Calculations on neutral tantalum on the tungsten site in S4 Ta1 W1 (Pmmn, no. 59) (24-atom simulation cell) with r2SCAN+D3(BJ) yield a near-Fermi-level density of states (DOS, window half-width ≈ 0.4 eV) of 0.447 states/eV per atom. Calculations on Ag3 Au1 In2 Ni6 (P3m1, no. 156) with N12 yield a near-Fermi-level density of states (DOS, window half-width ≈ 0.4 eV) of 1.053 states/eV per atom.